Calculated properties

## Li2TiN2 (P42/nnm, no. 134)
HSE results
calculated energy band gap: 1.08 eV

## Co3GaSnS2 (R-3m, no. 166)
GGA-PBE results
calculated energy band gap: 0.06 eV

## Mg(BF4)I (P42/ncm, no. 138)
r²SCAN results
calculated energy band gap: 4.74 eV

## lithium orthomolybdate (Fddd, no. 70)
GGA-PBE results
calculated energy band gap: 4.39 eV

## rhombohedral cobalt zirconium hexafluoride
r2SCAN+U results
calculated energy band gap: 4.00 eV

## ZrAs2O6F2 (P-3, no. 147)
r²SCAN results
calculated energy band gap: 5.26 eV

## RbCu4S4 (I4/m)
r²SCAN results
calculated energy band gap: 0.00 eV

## germanium disulphide (P42/nmc, no. 137)
HSEsol results
calculated energy band gap: 2.26 eV
experiment: GeS2 (phase not stated): band gap 3.4 eV

## manganese orthotitanate (I-42d, no. 122)
r2SCAN+U results
calculated energy band gap: 3.06 eV

## Mn3O(CN2)2 (P-3m1, no. 164)
HSE results
calculated energy band gap: 3.31 eV

## Sr3YV2O8 (P4mm, no. 99)
r²SCAN results
calculated energy band gap: 0.00 eV

## Cs2GaH3 (P-3m1)
HSEsol results
calculated energy band gap: 1.46 eV

## ordered PtBr0.5Cl1.5 (P21, no. 4)
r2SCAN+D4 results
calculated energy band gap: 1.17 eV

## BaCdTe2 (I-42d)
r2SCAN+rVV10 results
calculated energy band gap: 1.44 eV

## BaMnCoAs2 (P4/mmm, no. 123)
r²SCAN results
calculated energy band gap: 0.00 eV

## CsAu5Te3 (P21/m)
HSE results
calculated energy band gap: 0.99 eV